Calculated properties

| formula | space group | functional | remark | enthalpy of mixing ΔH_mix from the Cmmm end members Rb₄HCl₃ and Rb₄HI₃ [meV atom⁻¹] |
|---|---|---|---|---|
| Cl₂HIRb₄ | Cmmm | vdW-DF3-opt1 | doubtful: it includes the strain energy of another functional's geometry | -0.178 |